Task: estimate the r²SCAN result for Y6SiSe2S3 in C2/m.
Answer: reflectance (450 nm) 23 %, reflectance (550 nm) 22 %, reflectance (633 nm) 17 % and reflectance (650 nm) 21 %

Q: What does r²SCAN give for La4Pd2In5 in P2/m?
A: The reflectance (450 nm) is 47 %, the reflectance (550 nm) is 53 %, the reflectance (633 nm) is 57 % and the reflectance (650 nm) is 58 %.

Task: estimate the r²SCAN result for TiZn6 in R-3m.
Answer: reflectance (450 nm) 53 %, reflectance (550 nm) 41 %, reflectance (633 nm) 47 % and reflectance (650 nm) 48 %

Task: estimate the r²SCAN result for CrNi6Ga in P4/mmm.
Answer: reflectance (450 nm) 64 %, reflectance (550 nm) 68 %, reflectance (633 nm) 70 % and reflectance (650 nm) 70 %

Q: What does r²SCAN give for MgZrCoRh in F-43m?
A: The reflectance (450 nm) is 44 %, the reflectance (550 nm) is 51 %, the reflectance (633 nm) is 55 % and the reflectance (650 nm) is 54 %.

Task: estimate the r2SCAN+rVV10 result for AuGeTe in P1.
Answer: reflectance (450 nm) 47 %, reflectance (550 nm) 47 %, reflectance (633 nm) 49 % and reflectance (650 nm) 49 %

Task: estimate the r²SCAN result for La2Th in I4/mmm.
Answer: reflectance (450 nm) 75 %, reflectance (550 nm) 73 %, reflectance (633 nm) 73 % and reflectance (650 nm) 74 %

Q: What does r²SCAN give for La4ScAg in P4/mmm?
A: The reflectance (450 nm) is 61 %, the reflectance (550 nm) is 64 %, the reflectance (633 nm) is 64 % and the reflectance (650 nm) is 64 %.

Q: What does r²SCAN give for NiBiSb in Pmn2_1?
A: The reflectance (450 nm) is 64 %, the reflectance (550 nm) is 64 %, the reflectance (633 nm) is 64 % and the reflectance (650 nm) is 64 %.

Task: estimate the r²SCAN result for V5Mo3 in Cmmm.
Answer: reflectance (450 nm) 54 %, reflectance (550 nm) 60 %, reflectance (633 nm) 60 % and reflectance (650 nm) 61 %

Task: estimate the r²SCAN result for HfZr2NiAg2Al3 in Amm2.
Answer: reflectance (450 nm) 46 %, reflectance (550 nm) 51 %, reflectance (633 nm) 53 % and reflectance (650 nm) 54 %

Task: estimate the r²SCAN result for RhPd4Pt4 in I4/mmm.
Answer: reflectance (450 nm) 69 %, reflectance (550 nm) 74 %, reflectance (633 nm) 76 % and reflectance (650 nm) 77 %

Task: estimate the r²SCAN result for Y4Ga2Si5 in P2/m.
Answer: reflectance (450 nm) 52 %, reflectance (550 nm) 55 %, reflectance (633 nm) 57 % and reflectance (650 nm) 57 %

Task: estimate the r²SCAN result for Sr3Ag4In4 in Immm.
Answer: reflectance (450 nm) 50 %, reflectance (550 nm) 69 %, reflectance (633 nm) 76 % and reflectance (650 nm) 77 %

Task: estimate the r²SCAN result for Ba2MgAg4Ga3 in P-4m2.
Answer: reflectance (450 nm) 56 %, reflectance (550 nm) 65 %, reflectance (633 nm) 67 % and reflectance (650 nm) 67 %

Q: What does r²SCAN give for Ca2Rh4PtSb3 in P-4m2?
A: The reflectance (450 nm) is 49 %, the reflectance (550 nm) is 51 %, the reflectance (633 nm) is 56 % and the reflectance (650 nm) is 58 %.

Task: estimate the r²SCAN result for SrMg3Zn2 in C2/m.
Answer: reflectance (450 nm) 70 %, reflectance (550 nm) 70 %, reflectance (633 nm) 72 % and reflectance (650 nm) 72 %

Task: estimate the r²SCAN result for SrCu2Al2 in I4/mmm.
Answer: reflectance (450 nm) 58 %, reflectance (550 nm) 66 %, reflectance (633 nm) 71 % and reflectance (650 nm) 72 %

Task: estimate the r²SCAN result for ScNiPdSi3 in I4/mmm.
Answer: reflectance (450 nm) 45 %, reflectance (550 nm) 50 %, reflectance (633 nm) 51 % and reflectance (650 nm) 50 %

Q: What does r²SCAN give for Y2AlSn2 in P4/mbm?
A: The reflectance (450 nm) is 59 %, the reflectance (550 nm) is 55 %, the reflectance (633 nm) is 55 % and the reflectance (650 nm) is 55 %.

Q: What does r²SCAN give for ThPa2Fe in Cmcm?
A: The reflectance (450 nm) is 66 %, the reflectance (550 nm) is 66 %, the reflectance (633 nm) is 67 % and the reflectance (650 nm) is 67 %.

Q: What does r²SCAN give for Hf2Fe3Ir in P6_3/mmc?
A: The reflectance (450 nm) is 58 %, the reflectance (550 nm) is 58 %, the reflectance (633 nm) is 60 % and the reflectance (650 nm) is 61 %.

Task: estimate the r²SCAN result for Ti5WC6 in C2/m.
Answer: reflectance (450 nm) 46 %, reflectance (550 nm) 43 %, reflectance (633 nm) 39 % and reflectance (650 nm) 38 %

Task: estimate the r²SCAN result for Th2Tl in I4/mcm.
Answer: reflectance (450 nm) 66 %, reflectance (550 nm) 69 %, reflectance (633 nm) 67 % and reflectance (650 nm) 66 %